Calculated properties

Q: What does DFT (r2SCAN) give for triclinic CrScBa2N4 (P-1) (remark: the magnetic order is undecided)?
A: The magnetic moment per atom is 0.06 μ_B/atom.